Compound  Space group  Functional  Result
trigonal SrPa$_2$S$_6$  P$\bar{3}$1m, trigonal  r²SCAN+rVV10  V$_{zz}$ at the S nucleus -0.65 ×10²¹ V/m²; EFG asymmetry parameter η at the S site 0.74; magnitude of C$_Q$(S) 1.09 MHz; highest-frequency S NQR line 0.590 MHz
EuMn2Sb2  P-3m1  r²SCAN+rVV10  average partial charge on europium by Bader partitioning 1.35 e; average partial charge on manganese by Bader partitioning 0.72 e; average partial charge on antimony by Bader partitioning -1.39 e
monoclinic Y$_2$NICl$_2$  C2/m, monoclinic  r²SCAN+rVV10  formation energy relative to the convex hull 41 meV per atom; cohesive energy (E$_{coh}$) 5.16 eV atom⁻¹; ρ$_{calc}$ 3.95 g/cm^3; formation energy per atom including spin-orbit coupling -2.231 eV atom⁻¹
monoclinic Ca$_6$Cu$_2$Sn$_7$  C2/m, monoclinic  r2SCAN  average Bader volume per Ca atom 15.5 Å^3; average Bader volume per Cu atom 18.3 Å^3; average Bader volume per Sn atom 38.5 Å^3